DFT results

At the rev-vdW-DF2 level, Ir(CH2CHCH2)(CH2CHCH) on the Al/Ir-terminated (110) surface of IrAl shows a shortest Ir–Al bond length between adsorbate and surface of 2.42 Å, a shortest adsorbate-surface Ir-Ir bond length of 2.75 Å, a shortest C–Ir bond length between adsorbate and surface of 2.11 Å, a max. Ir-C bond length (adsorbate) of 2.26 Å and a maximum C–C bond distance in the adsorbate of 1.48 Å.